{"formula": "hydroxylated monoclinic HfO2 (-111) facet with 2.3 terminal OH and 2.3 μ-OH groups per nm²", "case": "C atom (in C9H17N2Zr; bonded to 3 H and N; one of 4 alike) of the adsorbed product of the step O-H* + ZrCp(NMe2)3 → O-Zr(C5H5)(NMe2)2* + HNMe2, coverage 0.76 per nm²", "xc": "PBEsol ΔSCF on r2SCAN+rVV10 geometries", "remark": "its lab check passed, but had no case like this; the product may have lower forms", "C 1s core ionization energy (relative to the vacuum level of the surface with no adsorbate, calibrated using one experimental peak) [eV]": 290.18}